We ran DFT (r2SCAN) on an O atom (bonded to 2 In and 1 Ga; 2.66 Å from the defect) at interstitial H (charge -1; as H on metal; nearest metals Ga at 1.6 Å, In at 1.9 Å, Ga at 2.9 Å, Ga at 3.3 Å and In at 3.6 Å) in amorphous In-Ga oxide (In:Ga = 1:2) (remark: not checked against measurements; a learned potential made the glass; usually not the lowest form at this charge; without the cell's charged background, about 0.2 eV higher per unit of positive charge; with the core hole its sign may differ) and found that its O 1s binding energy shift in the initial-state approximation, relative to the O mean in the pristine film is -0.60 eV and its initial-state ΔBE(O 1s) vs. the same atom without the defect is -0.36 eV. When an O atom (bonded to 2 In and 1 Ga; 2.40 Å from the defect) at interstitial H (charge -1; as a hydroxyl; nearest metals In at 2.6 Å, In at 2.6 Å, Ga at 2.8 Å, Ga at 2.9 Å and In at 2.9 Å) in indium gallium oxide (amorphous, 2 In per 1 Ga) is calculated with DFT (r2SCAN) (remark: not checked against measurements; a learned potential made the glass; it may ionize in a larger cell; metals trap two of the electrons, and in HSE06 such forms are almost never as stable as charge +1; includes a lasting rearrangement of the glass; without the cell's charged background, about 0.2 eV higher per unit of positive charge; with the core hole its sign may differ), the O 1s binding energy shift in the initial-state approximation, relative to the O mean in the pristine film is 0.05 eV and the initial-state ΔBE(O 1s) vs. the same atom without the defect is 0.00 eV. We ran DFT (r2SCAN) on an O atom (bonded to 2 Ga and 2 Zn; 2.69 Å from the defect) at an O vacancy holding one H (charge -1; as H on metal; the missing O was bonded to 1 In, 1 Ga and 2 Zn; nearest metals Zn at 1.9 Å, Zn at 2.0 Å, Ga at 2.2 Å, In at 2.2 Å and Ga at 3.4 Å) in amorphous phase of In-Ga-Zn-O with 1:4:1 cation stoichiometry (remark: not checked against measurements; a learned potential made the glass; metals trap two of the electrons, and in HSE06 such forms are almost never as stable as charge +1; includes a lasting rearrangement of the glass; without the cell's charged background, about 0.2 eV higher per unit of positive charge; with the core hole its sign may differ) and found that its O 1s binding energy shift in the initial-state approximation, relative to the O mean in the pristine film is 0.50 eV and its initial-state ΔBE(O 1s) vs. the same atom without the defect is 0.07 eV. We ran DFT (r2SCAN) on an O atom (bonded to 2 Ga and 1 Zn; 3.34 Å from the defect) at an O vacancy (charge +2; the missing O was bonded to 3 Ga and 1 Zn; nearest metals Ga at 2.4 Å, Ga at 2.4 Å, Ga at 2.5 Å, Zn at 2.7 Å and Zn at 3.0 Å) in gallium zinc oxide (amorphous, 2 Ga per 1 Zn) (remark: not checked against measurements; a learned potential made the glass; includes a lasting rearrangement of the glass; without the cell's charged background, about 0.2 eV higher per unit of positive charge; with the core hole its sign may differ) and found that its O 1s binding energy shift in the initial-state approximation, relative to the O mean in the pristine film is 0.41 eV and its initial-state ΔBE(O 1s) vs. the same atom without the defect is 0.38 eV. When an O atom (bonded to 3 Ga; 3.24 Å from the defect) at interstitial H (charge -1; as a hydroxyl; nearest metals Ga at 2.6 Å, Ga at 2.6 Å, Ga at 2.8 Å, Ga at 2.8 Å and In at 3.0 Å) in indium gallium oxide (amorphous, 1 In per 5 Ga) is calculated with DFT (r2SCAN) (remark: not checked against measurements; a learned potential made the glass; the structure isn't a minimum in HSE06; metals trap two of the electrons, and in HSE06 such forms are almost never as stable as charge +1; includes a lasting rearrangement of the glass; without the cell's charged background, about 0.2 eV higher per unit of positive charge; with the core hole its sign may differ), the O 1s binding energy shift in the initial-state approximation, relative to the O mean in the pristine film is 0.26 eV and the initial-state ΔBE(O 1s) vs. the same atom without the defect is 0.28 eV. We ran DFT (r2SCAN) on an O atom (bonded to 3 In and 1 Zn; 3.11 Å from the defect) at an O vacancy (charge +2; the missing O was bonded to 2 In and 1 Ga; nearest metals Ga at 1.8 Å, In at 2.0 Å, In at 2.5 Å, In at 3.4 Å and Zn at 3.5 Å) in amorphous phase of In-Ga-Zn-O with 3:1:1 cation stoichiometry (remark: not checked against measurements; a learned potential made the glass; includes a lasting rearrangement of the glass; without the cell's charged background, about 0.2 eV higher per unit of positive charge; with the core hole its sign may differ) and found that its O 1s binding energy shift in the initial-state approximation, relative to the O mean in the pristine film is 0.13 eV and its initial-state ΔBE(O 1s) vs. the same atom without the defect is 0.18 eV. We ran DFT (r2SCAN) on an O atom (bonded to 2 In and 1 Ga; 2.83 Å from the defect) at interstitial H (charge -1; as H on metal; nearest metals In at 1.8 Å, In at 2.1 Å, Zn at 3.0 Å, In at 3.1 Å and In at 3.4 Å) in amorphous In-Ga-Zn oxide (In:Ga:Zn = 4:1:1) (remark: not checked against measurements; a learned potential made the glass; usually not the lowest form at this charge; without the cell's charged background, about 0.2 eV higher per unit of positive charge; with the core hole its sign may differ) and found that its O 1s binding energy shift in the initial-state approximation, relative to the O mean in the pristine film is -0.02 eV and its initial-state ΔBE(O 1s) vs. the same atom without the defect is -0.11 eV. We ran DFT (r2SCAN) on an O atom (bonded to 1 In and 3 Zn; 3.44 Å from the defect) at an O vacancy (charge +2; the missing O was bonded to 2 Ga and 2 Zn; nearest metals Ga at 2.1 Å, Zn at 2.2 Å, Zn at 2.4 Å, Ga at 2.4 Å and Zn at 3.2 Å) in amorphous phase of In-Ga-Zn-O with 2:1:3 cation stoichiometry (remark: not checked against measurements; a learned potential made the glass; without the cell's charged background, about 0.2 eV higher per unit of positive charge; with the core hole its sign may differ) and found that its O 1s binding energy shift in the initial-state approximation, relative to the O mean in the pristine film is 0.39 eV and its initial-state ΔBE(O 1s) vs. the same atom without the defect is 0.22 eV. When an O atom (bonded to 3 Ga; 3.04 Å from the defect) at an O vacancy (charge +2; the missing O was bonded to 3 Ga; nearest metals Ga at 1.9 Å, Ga at 2.1 Å, Ga at 2.4 Å, Ga at 3.5 Å and Ga at 3.5 Å) in Ga₂O₃ (amorphous) is calculated with DFT (r2SCAN) (remark: not checked against measurements; a learned potential made the glass; without the cell's charged background, about 0.2 eV higher per unit of positive charge; with the core hole its sign may differ), the O 1s binding energy shift in the initial-state approximation, relative to the O mean in the pristine film is 0.19 eV and the initial-state ΔBE(O 1s) vs. the same atom without the defect is 0.30 eV. When an O atom (bonded to 2 Ga and 1 Zn; 2.88 Å from the defect) at an O vacancy with one H 2.2 Å away (charge -1; as H on metal; the missing O was bonded to 2 Ga and 1 Zn; the metals nearest to the vacant site are Ga at 1.6 Å, Ga at 1.7 Å, Zn at 2.4 Å, Ga at 3.0 Å and Ga at 3.1 Å) in amorphous Ga-Zn oxide (Ga:Zn = 5:1) is calculated with DFT (r2SCAN) (remark: not checked against measurements; a learned potential made the glass; metals trap two of the electrons; without the cell's charged background, about 0.2 eV higher per unit of positive charge; with the core hole its sign may differ), the O 1s binding energy shift in the initial-state approximation, relative to the O mean in the pristine film is -0.01 eV and the initial-state ΔBE(O 1s) vs. the same atom without the defect is 0.13 eV. We ran DFT (r2SCAN) on an O atom (bonded to 2 Ga and 1 Zn; 3.61 Å from the defect) at interstitial H (charge +1; as a hydroxyl; nearest metals Zn at 2.2 Å, Zn at 2.5 Å, Ga at 2.7 Å, Zn at 2.7 Å and Ga at 2.8 Å) in gallium zinc oxide (amorphous, 1 Ga per 1 Zn) (remark: not checked against measurements; a learned potential made the glass; includes a lasting rearrangement of the glass; without the cell's charged background, about 0.2 eV higher per unit of positive charge; with the core hole its sign may differ) and found that its O 1s binding energy shift in the initial-state approximation, relative to the O mean in the pristine film is 0.23 eV and its initial-state ΔBE(O 1s) vs. the same atom without the defect is -0.14 eV. When an O atom (bonded to 1 In, 1 Ga and 1 Zn; to 2 In and 2 Zn without the defect; 2.87 Å from the defect) at interstitial H (charge -1; as a hydroxyl; nearest metals Zn at 2.6 Å, Zn at 2.7 Å, In at 2.7 Å, Ga at 3.0 Å and Zn at 3.2 Å) in amorphous phase of In-Ga-Zn-O with 2:1:2 cation stoichiometry is calculated with DFT (r2SCAN) (remark: not checked against measurements; a learned potential made the glass; it may ionize in a larger cell; metals trap two of the electrons, and in HSE06 such forms are almost never as stable as charge +1; includes a lasting rearrangement of the glass; without the cell's charged background, about 0.2 eV higher per unit of positive charge; with the core hole its sign may differ), the O 1s binding energy shift in the initial-state approximation, relative to the O mean in the pristine film is -0.55 eV and the initial-state ΔBE(O 1s) vs. the same atom without the defect is -0.25 eV.